Computed values

When the (010) IrPtSi2 surface (P21/m, monoclinic) (7.1 Å thin film) is calculated with DFT-PBE, the near-Fermi-level density of states (DOS, window half-width ≈ 0.2 eV) is 0.453 states/eV per atom.